1. Co7 Ge6 Zr4 in Im-3m: DFT (LDA) formation energy from the elements -0.7 eV atom⁻¹
2. La2 O9 Sc2 Y2 in P3m1: DFT-r2SCAN formation energy from the elements -3.7 eV atom⁻¹
3. ErNi2Sn in P63/mmc: DFT-PBE formation energy from the elements -0.4 eV atom⁻¹
4. B2 ZrRu in Pm-3m: DFT-PBEsol formation energy from the elements -0.6 eV atom⁻¹ [measured: formation enthalpy = -150 kJ/mol (calorimetry)]
5. C1 N2 Nb2 W1 in Ima2: SevenNet-l3i5 (machine-learned potential) formation energy from the elements -0.6 eV atom⁻¹
6. As1 Hg1 N1 Sn1 in P3m1: MS2 (remark: doubtful: it includes the strain energy of another functional's geometry) formation energy from the elements 0.5 eV atom⁻¹
7. C2 Si1 Ti3 in P63/mmc: DFT-r2SCAN formation energy from the elements -1.0 eV atom⁻¹
8. GeO2 in P6322: DFT-PBE (remark: doubtful: it includes the strain energy of another functional's geometry) formation energy from the elements -1.6 eV atom⁻¹ [measured: GeO2 (phase not stated): formation enthalpy = -580 kJ/mol (298 K)]
9. PdCo3Si4 in Pm: PET-OMat-S (machine-learned potential) formation energy from the elements -0.5 eV atom⁻¹
10. EuLa3Pt5As8 in Amm2: PBE+U formation energy from the elements -0.8 eV atom⁻¹
11. Al1 Ca2 Nb1 O6 in P4/mmm: PW91 (remark: doubtful: it includes the strain energy of another functional's geometry) formation energy from the elements -3.0 eV atom⁻¹
12. Mo4N3 in I4/mmm: DFT-PBE (remark: doubtful: it includes the strain energy of another functional's geometry) formation energy from the elements -0.2 eV atom⁻¹